Computed values

Compound, Space group, Case, Theory, Remark, Result
SiC (silicon carbide), "F-43m, #216", "Cr substituting for Si at the Si core of a 90° Shockley partial, Burgers vector 1/6⟨112⟩, line along ⟨110⟩, glide plane (111), core structure: glide set, with the double-period reconstruction, one defect per 12.3 Å of line", HSE06 on r2SCAN geometries, the same calculation in r2SCAN missed its lab check in Si, "defect–dislocation binding energy at midgap E_F, q = +1 at the core and q = 0 in the bulk, positive for attraction 1.19 eV; dislocation binding energy of the defect with charge +1, positive if attractive 2.18 eV; dislocation binding energy of the defect with charge 0, positive if attractive 0.57 eV"
Si, Fd-3m, "interstitial Ti at the 90° Shockley partial, Burgers vector 1/6⟨112⟩, line along ⟨110⟩, glide plane (111), core structure: glide set, with the single-period reconstruction, one defect per 15.4 Å of line", HSE06 on r2SCAN geometries, "the same calculation in r2SCAN missed its lab check; the clean core has a lower form, which was corrected for", "dislocation binding energy of the defect with charge +1, positive if attractive 0.36 eV; dislocation binding energy of the defect with charge 0, positive if attractive 0.64 eV"